First-principles data

* interstitial H near the interface of amorphous Y2O3 on amorphous SiO2, 3.7 Å into the amorphous Y2O3 from interface 1, bonded to 1 O at charge +1, bonded to 3 Y at charge -1: DFT-r2SCAN (remark: one site in one model; includes a wider rearrangement of the stack; the H stays a proton, with its electrons on the stack's own atoms; its depth differs with its charge; the same calculation in HSE06 missed its lab check) disproportionation energy U_eff for 2 D^q → D^(q+1) + D^(q−1), q = 0 -3.76 eV
* S_O near the a-Al2O3/monolayer MoS2 interface, 6.6 Å into the amorphous Al2O3 from interface 1, at a site bonded to 3 Al: HSE06+D3(BJ) (remark: one site in one model; includes a wider rearrangement of the stack; this method missed its lab check) disproportionation energy U_eff for 2 D^q → D^(q+1) + D^(q−1), q = +1 -1.74 eV